Computed values

Within r²SCAN+rVV10, orthorhombic Pca2₁ HfO₂ (biaxial strain -1% in the (011) film plane, domain-wall-free switching along the path that swaps polar and spacer layers) is found to have a mean travel of the anions relative to the cations of 0.584 Å and an effective charge of an anion over its travel of -1.96 e. Within rev-vdW-DF2, CH₂C(C)CCHCHC(C)CCHO* on Ru(0001) is found to have a shortest bond from adsorbate C to surface Ru of 1.94 Å, a shortest bond from adsorbate O to surface Ru of 2.10 Å, a longest C-C bond length within the adsorbate of 1.50 Å and a C-O bond length within the adsorbate of 1.28 Å. The reaction Si-O + HF → Si-F + H-O of one molecule with one Si-O bond in SiO₂ glass of ordinary density modelled by the bond-switching method (single typical site: bond length 1.61 Å, Si under attack with 4 O neighbors, departing O with 2 Si neighbors and a bond angle of 141°) was studied in r²SCAN+rVV10 (remark: the glass is a bond-switching model; the highest of 2 saddles), where its theoretical gap of the cell at Γ (at the transition state) equals 5.93 eV. HBr on clean Ir(111) (coverage 0.98 per nm², reacted: split into Br (on Ir) and H (on Ir), 1 Br-H bond opened) was studied in vdW-DF2 (remark: the same calculation in r2SCAN+rVV10 missed its lab check; other products may be lower), where its reactive adsorption energy from the gas (negative if exothermic) equals -1.29 eV. the ALD surface step SiH₄* + Br* → SiH₃* + HBr* on Mo(110) with 6.2 nm⁻² of preadsorbed Br (surface cell area 1.12 nm²) was studied in RPBE//rev-vdW-DF2 (remark: an adsorbed state may be short-lived; the barrier may be too high, as the path starts above the reactants' lowest state; only an estimate, as no saddle converged; further bonds break past the saddle), where its reverse activation barrier from the separately adsorbed products equals 0.89 eV. An aluminum substitutional on indium (AlIn) in cubic In₂O₃ (at the In site with 6 O neighbors (average distance 2.19 Å), spin moment 1 μB in the +1 charge state and 0 μB in the 0 charge state, with the 0 charge state in a metastable structure) was studied in DD-r²SCAN (remark: the host also self-traps holes; from an extrapolated curve; such barriers missed their lab check, and real ones can be far lower), where its classical capture barrier from the configuration-coordinate curves (hole capture at charge 0) equals 0.00 eV and its Marcus capture barrier (hole capture at charge 0) equals 0.01 eV. CpH adsorbed on Si-terminated NiSi2(111) was studied in detailed balance with unit sticking on rev-vdW-DF2 (remark: this method missed its lab check on binding energies), where its log10 of the desorption rate constant in s⁻¹ (200 °C) equals 3.5, its log10 of the desorption rate constant in s⁻¹ (300 °C) equals 6.1 and its log10 of the desorption rate constant in s⁻¹ (400 °C) equals 7.8. Within ωB97X-D3(BJ), gas-phase abstraction from TiF₄ by atomic hydrogen to form TiF₃ and HF is found to have an activation entropy at 298 K and 1 bar (from separated reactants, doublet path) of -76.7 J/(mol K) and a zero-point contribution to the activation enthalpy (from separated reactants, doublet path) of 8.1 kJ/mol. Within r²SCAN+rVV10, zinc blende Al0.67Sc0.33N with Ca on 12.5% of the cation sites and compensating vacancies on 4.17% of the N sites (stress-free, one quasi-random Al26Sc16Ca6N46 cell) is found to have a mean Bader charge of Al of 2.46 e, a mean Bader charge of Sc of 1.86 e, a mean Bader charge of Ca of 1.42 e and a mean Bader charge of N of -2.22 e. Cuᵢ diffusion in W (space group #223) was studied in PBEsol on r²SCAN geometries (remark: the same calculation in r2SCAN missed its lab check), where its energy of the highest saddle above the substitutional guest equals 5.30 eV. An O atom (neighbours Ga at 1.92 Å (which has 5 O), In at 2.22 Å (6 O), In at 2.32 Å (6 O), In at 2.39 Å (5 O); 2.55 Å from the defect) at interstitial H (charge 0; as H on metal; nearest metals Ga at 1.9 Å, Zn at 2.6 Å, Ga at 2.7 Å, Ga at 2.8 Å and In at 2.9 Å) in amorphous 2:1:1 indium-gallium-zinc oxide was studied in HSE06 on r²SCAN geometries (remark: a learned potential made the glass; this form is never the stable one in HSE06), where its isotropic ¹⁷O hyperfine coupling equals -8.3 MHz, its principal ¹⁷O hyperfine value (smallest in size) equals -2.3 MHz, its principal ¹⁷O hyperfine value (middle in size) equals -2.5 MHz and its principal ¹⁷O hyperfine value (largest in size) equals -20.0 MHz. Hydrogen at an interstitial site (Hᵢ) in corundum (Al₂O₃) (q = +1) was studied in HSE06, where its on-site force constant of H (softest direction) equals 2.9 eV/Å², its on-site force constant of H (intermediate direction) equals 6.1 eV/Å² and its on-site force constant of H (stiffest direction) equals 35.9 eV/Å². Within ωB97M-V/SMD//B3LYP-D4, aqueous germanium–hydrogen bond oxidation in the GeH(SiH₃)₂–H cluster model of SiGe with HO₂⁻ as the oxidizing agent (3 further explicit waters, etchant at 1 mol/L) (remark: this method missed its lab check) is found to have a Gibbs energy of the reactant complex relative to the separated reactants (25 °C) of 18.3 kJ/mol and a Gibbs energy of the product complex relative to the separated reactants (25 °C) of -328.6 kJ/mol. cation-codoped polar orthorhombic HfO₂ containing In (3.12% of cation sites) and Ta (3.12% of cation sites) (stress-free, one Hf₃₀InTaO₆₄ SQS, homogeneous ferroelectric reversal, oxygen shifting across the cation planes via the Pbcm phase) was studied in r²SCAN+rVV10 (remark: this method missed its lab check; real films switch at far lower fields), where its intrinsic coercive field from the path's steepest slope (forward) equals 17.7 MV/cm and its intrinsic coercive field from the path's steepest slope (backward) equals 17.9 MV/cm. Within HSE06 on r²SCAN geometries, an O atom (bonded to 1 In, 1 Ga and 1 Zn at 1.87 to 2.09 Å) in InGaZnO₄ (amorphous, quench rate = 3 K/ps) (undefected host, quenched structure no. 5) (remark: such values missed their lab check; a learned potential made the glass) is found to have a quadrupole coupling C_Q of ¹⁷O of 3.04 MHz. the gas-phase dissociative electron attachment e⁻ + Hf(MeCp)Me(OMe) → Hf(MeCp)Me + OCH3⁻ was studied in r²SCAN-D4//ωB97X-D3(BJ) (remark: not checked against measurements), where its thermochemical threshold energy at 0 K equals 3.83 eV. Within r²SCAN, the Σ39 (111) twist grain boundary in fcc Al (remark: this method missed its lab check) is found to have a grain boundary energy of 0.318 J/m² and an excess volume per area of 0.20 Å. Within r²SCAN+rVV10, boron-doped ZrO₂, antipolar orthorhombic phase (Pbca), 12.5% of cation sites doped, 3.12% of oxygen sites vacant as compensation (unstressed, disorder represented by a single Zr₂₈B₄O₆₂ quasirandom cell) (remark: not checked against measurements; the polar phase is strongly distorted) is found to have an energy relative to the polar Pca21 phase of -1.5 meV per formula unit. Within transition-state theory on ωB97M(2)//PBE0-D3(BJ), the gas-phase reaction SnH3(iPr) → SnH2 + C3H8 (remark: not checked against measurements) is found to have a log10 of the high-pressure rate constant in s⁻¹ (200 °C) of -11.3, a log10 of the high-pressure rate constant in s⁻¹ (300 °C) of -7.0 and a log10 of the high-pressure rate constant in s⁻¹ (400 °C) of -3.9. Within LAK + Landauer transport, the Ta-substituted Σ5 (310)[001] STGB (Al site) of CsCl-type NiAl (solute coverage 1.29 atoms/nm²) (remark: the same calculation in r2SCAN missed its lab check on pure metals' clean boundaries; may not be converged) is found to have a specific resistance added to the clean boundary's of 0.231 fΩ m², a specific resistance of 0.826 fΩ m², a mean electron reflection probability of 45.2 % and a Landauer conductance per area of 0.5468 ×10¹⁵ S/m². wurtzite AlN (space group #186) was studied in RPBE//rev-vdW-DF2 (remark: not checked against measurements), where its formation energy equals -1.21 eV per atom. As measured, AlN (P63mc) has a formation enthalpy of -318 kJ/mol (298.15 K). gaseous CF3CH2 (name: 2,2,2-trifluoroethyl radical) was studied in ωB97M-V//ωB97X-D3(BJ), where its C 2p share of the orbital emptied by vertical ionization equals 88 %, its F 2p share of the orbital emptied by vertical ionization equals 8 % and its root-mean-square radius of the orbital emptied by vertical ionization equals 1.2 Å. single Ag atom on unsupported 1H-phase WS₂ monolayer with one W atom removed was studied in r²SCAN+rVV10 (remark: this method missed its lab check), where its binding energy (at its deepest site, against the free atom, positive if bound) equals 3.42 eV, its energy relative to the free atom (at the transition state for passing through) equals -3.40 eV, its energy relative to bulk Ag (at its deepest site) equals -0.26 eV, its energy relative to bulk Ag (at the transition state for passing through) equals -0.24 eV, its energy relative to an adatom on the pristine sheet (at its deepest site) equals -2.72 eV and its energy relative to an adatom on the pristine sheet (at the transition state for passing through) equals -2.70 eV. SiH₂F* ⟶ SiHF* + H* at the Ni-terminated (100) facet of δ-phase Ni₂Si (lattice constants b < a < c) was studied in rev-vdW-DF2, where its Si-H distance in the transition state (breaking bond) equals 2.27 Å, its magnitude of the transition state's imaginary frequency (rigid slab) equals 533 cm-1, its net Bader charge on the adsorbate in the transition state equals 0.16 e and its zero-point correction to the forward barrier equals -0.07 eV.